First-principles data

beta-InSe (space group P63/mmc), +1.6% biaxial strain in the (0001) plane by PBE+D3(BJ) => volume 30 Å³ per atom